According to HSE06 on r2SCAN geometries, an In atom (bonded to 5 O; to 6 O without the defect; 2.55 Å from the defect) at an O vacancy holding one H (charge +1; as H on metal; the missing O was bonded to 3 In and 1 Zn; nearest metals In at 2.0 Å, Zn at 2.3 Å, In at 2.4 Å, In at 2.5 Å and Zn at 2.8 Å) in amorphous InGaZnO_x (In/Ga/Zn molar ratio 2/1/3) (remark: such values missed their lab check, which had only other elements; a learned potential made the glass) has a ¹¹⁵In C_Q of 262 MHz.
At the PBE0-D3(BJ) on r2SCAN+rVV10 geometries level, one NH3 molecule in GeS2 glass (remark: not checked against measurements; a learned potential made the glass) shows a dissolution energy at the most favourable site (referenced to the free gas, negative for binding, 5-cell median) of -1.31 eV.
At the LAK on r2SCAN geometries level, a Zn atom (bonded to 4 O; 2.91 Å from the defect) at interstitial H (charge -1; as a hydroxyl; nearest metals Ga at 2.4 Å, In at 2.5 Å, Ga at 2.7 Å, Zn at 2.7 Å and In at 2.7 Å) in amorphous InGaZnO_x (In/Ga/Zn molar ratio 2/1/1) (remark: such values missed their lab check; a learned potential made the glass; metals trap two of the electrons, and in HSE06 such forms are almost never as stable as charge +1; includes a lasting rearrangement of the glass) shows a ⁶⁷Zn NMR quadrupolar coupling parameter C_Q of 11.0 MHz.
According to HISS, an O vacancy with added 2 Cl near the interface of SiO2 on Si(001) (model 2) (Si side of interface 1, d = 0.8 Å) (remark: one site in one model; shallow levels aren't counted; includes a wider rearrangement of the stack) has a stable charge state throughout the Si band gap of 0.00 e.
According to binary-encounter-Bethe (BEB) theory on G0W0 levels//ωB97X-D3(BJ), gaseous Mo(iPrCp) (name: (isopropylcyclopentadienyl)molybdenum) (remark: not checked against measurements) has a 8 eV total electron ionisation (EI) cross-section of 0.794 Å², a 10 eV total electron ionisation (EI) cross-section of 2.43 Å², a 12 eV total electron ionisation (EI) cross-section of 4.22 Å², a 15 eV total electron ionisation (EI) cross-section of 7.79 Å², a 20 eV total electron ionisation (EI) cross-section of 13.9 Å² and a 30 eV total electron ionisation (EI) cross-section of 22.2 Å².
According to r2SCAN+rVV10, polar orthorhombic (Pca21) ZrO2 with Y on 3.12% of the cation sites and Cl on 1.56% of the anion sites (stress-free, one quasi-random Zr31YO63Cl cell, uniform polarization reversal with oxygen crossing the cation planes, through Pbcm) has a volume per cation site at the transition state of 33.58 Å3 and a theoretical electronic band gap (at the transition state) of 4.34 eV.
At the DFT-r2SCAN level, the (B_{Ge} + Bi_{Ge}) complex in diamond-cubic germanium (space group Fd-3m) (at the measured lattice, charge 0, C3v symmetry, atom: the defect's B, with 3 Ge and 1 Bi as neighbours) shows a largest wavenumber from the one-atom partial Hessian (rest of the lattice frozen) of 543 1/cm, a ν̃_E (intermediate-stiffness axis, all other atoms fixed) of 543 1/cm and a single-atom vibrational frequency in the softest direction with all other atoms frozen of 455 1/cm.
According to DFT-PBEsol, the Cl adatom on the (111) surface of rhodium (space group Fm-3m) (unreconstructed vicinal (332), close-packed B-type steps (triangular microfacet), terrace width 12.3 Å, one Cl per 8.0 Å of step length, Cl at a step site bound to 2 step-edge Rh) (remark: not checked against measurements) has a relative energy ΔE with respect to the most favorable terrace site of -0.19 eV.